First-principles data

fluorinated bixbyite In2O3(111), with 3.4 bridging F per nm², surface In atom (bonded to 5 O, and to Cl of the adsorbate; 1.6 Å below the adsorbate-free surface's top heavy atom) beside reacted HCl (split into Cl (on In) and H (on O)), coverage 0.56 per nm²; r2SCAN+rVV10 (remark: other products may be lower); shortest In-O bond distance: 2.07 angstrom; longest In–O bond length: 2.28 angstrom; substrate–adsorbate bond distance d(In–Cl): 2.63 angstrom